Calculated properties

ML SnS (SnS structure), at -2% biaxial strain, uniform polarization reversal at fixed lattice, at the transition state by r2SCAN+rVV10 (remark: not checked against measurements) -> shortest Sn-S distance (Sn with 5 neighbors) 2.55 Å, longest Sn-S distance (Sn with 5 neighbors) 3.12 Å